First-principles data

formula & space group & case & method & conduction-band effective mass [m0] \\
\hline
GeC7 & P-43m & -1% (001) biaxial strain & PBEsol & 0.43 \\
LaYH6O6 & P-6 & (0001) plane strained biaxially by +2.4%, remaining dimensions unchanged & PBEsol & 0.55 \\